First-principles data

InTi₄MgN₂ (P6̄m2, no. 187) by DFT (PBEsol) => elastic constant C33 233.0 GPa, elastic constant C44 79.24 GPa, Poisson's ratio (Hill average) 0.226, longitudinal speed of sound in a polycrystal 6.788 km/s, transverse speed of sound in a polycrystal 4.038 km/s, elastic Debye temperature 549.4 K
AuTa₄ (I4/m, no. 87) by DFT (PBEsol) => elastic constant C33 267.0 GPa, elastic constant C44 80.98 GPa, Poisson's ratio (Hill average) 0.357, longitudinal speed of sound in a polycrystal 4.132 km/s, transverse speed of sound in a polycrystal 1.946 km/s, elastic Debye temperature 251.1 K
K2CaGeO4 (I-4) by DFT (PBEsol) => elastic constant C33 37.45 GPa, elastic constant C44 23.02 GPa, Poisson's ratio (Hill average) 0.355, longitudinal speed of sound in a polycrystal 4.535 km/s, transverse speed of sound in a polycrystal 2.150 km/s, elastic Debye temperature 277.9 K
SnRuLa (P4/nmm, no. 129) by DFT (PBEsol) => elastic constant C33 110.4 GPa, elastic constant C44 10.23 GPa, Drude plasma energy (mean over directions) 2.792 eV, Drude plasma energy (in the basal plane) 2.715 eV, Drude plasma energy (along c) 2.940 eV, resistivity times mean free path, ρλ (mean over directions) 16.36 10⁻¹⁶ Ω m²
AlHf₂B₆ (P6/mmm, no. 191) by hybrid DFT (HSE06) => elastic constant C33 393.7 GPa, elastic constant C44 192.1 GPa, Poisson's ratio (Hill average) 0.176, longitudinal speed of sound in a polycrystal 7.609 km/s, transverse speed of sound in a polycrystal 4.773 km/s, elastic Debye temperature 741.1 K
CaPd5Si (P4/mmm) by DFT (PBEsol) => elastic constant C33 196.6 GPa, elastic constant C44 48.16 GPa, Poisson's ratio (Hill average) 0.341, longitudinal speed of sound in a polycrystal 4.805 km/s, transverse speed of sound in a polycrystal 2.358 km/s, elastic Debye temperature 313.4 K
RbZnScBr6 (P312) by hybrid DFT (HSE06) => elastic constant C33 14.57 GPa, elastic constant C44 5.02 GPa, Poisson's ratio (Hill average) 0.318, longitudinal speed of sound in a polycrystal 2.539 km/s, transverse speed of sound in a polycrystal 1.312 km/s, elastic Debye temperature 133.3 K
TiCu₂Ag₂Se₄ (I4̄2m, no. 121) by PBE0 => elastic constant C33 73.36 GPa, elastic constant C44 16.28 GPa, Poisson's ratio (Hill average) 0.322, longitudinal speed of sound in a polycrystal 3.599 km/s, transverse speed of sound in a polycrystal 1.843 km/s, elastic Debye temperature 216.4 K